Computed values

We ran r2SCAN on a neutral Mo-site vacancy (VMo) in cubic Mo1 Ta1 Ti1 W1 in F-43m, no. 216 (32-atom supercell, elemental reference states) and found that its E_f is 2.9 eV.

When neutral H at an interstitial site (Hᵢ) in tetragonal As3 Ca4 La2 O2 in I4/mmm, no. 139 (44-atom supercell, elemental reference states) is calculated with PBEsol, the E_f is -0.7 eV.